HSE06 run on InSbBr6 (C2, no. 5) finished: theoretical lowest direct bandgap = 3.35 eV
r²SCAN run on Ag8In7TcTe8Se8 (C2, no. 5), (22-1) face finished: surface energy σ = 0.3 J/m²